r²SCAN molecular dynamics run on initially bare Si(111), with adatoms and rest atoms (2×2), then modified (added H: 1.3 per nm²), recoil ejection of SiH from the surface, single trajectory, recoil energy 9.114 eV, whole SiH group kicked along the outward surface normal, 3 Si–Si bonds to the surface, group's Si atom 1.49 Å below the topmost atom, 1.54 nm² cell, 0 K finished: highest force resisting detachment of SiH from the surface = 5.28 eV/Å, distance risen by the SiH when the restoring force peaks = 1.14 Å, polar angle of the SiH flight direction upon escape from the surface = 2 °, parallel kinetic energy E∥ of SiH on clearing the surface = 0.00 eV, rovibrational kinetic energy of SiH as it clears the surface = 0.01 eV, substrate kinetic energy as SiH escapes from the surface = 0.51 eV